DFT results

ordered Hf$_{0.5}$Zr$_{0.5}$N in P-6m2, No. 187; r2SCAN; unit-cell parameter a 3.160 angstrom; lattice parameter c 5.454 angstrom; D$_{calc}$ 10.49 g/cc; ⟨d$_{NN}$⟩ 2.269 angstrom
Ga$_4$C in P-43m, No. 215; r2SCAN; unit-cell parameter a 4.296 angstrom; D$_{calc}$ 6.092 g/cc; ⟨d$_{NN}$⟩ 2.045 angstrom; closest interatomic contact involving gallium 2.045 angstrom